With optB88-vdW, we obtain for AsTa (P-6m2) (-1.5% biaxial strain in the (0001) plane) a density of states within about 0.2 eV of the Fermi energy of 0.135 states/eV per atom, an E_strained − E_unstrained of 5.964 meV/atom and an avg. in-plane stress (+ = tension) of -3.640 GPa. Calculations on Ag2Bi (R-3m) with PET-OMAD-S (machine-learned potential) yield an incompressibility of 76 GPa. With r2SCAN+rVV10, we obtain for ordered TlCl0.5Br0.5 (P4/mmm) a mh* (harmonic average over directions) of 0.362 m_0. With r2SCAN meta-GGA, we obtain for Ir3O8Ru (C2/m) (+1.5% shear strain between [001] and [100]) a mean nearest-neighbor separation of 1.961 Å, a shortest center-to-vertex distance in the Ir coordination polyhedron of 1.954 Å and a largest Ir–ligand distance in the first coordination shell of 2.013 Å.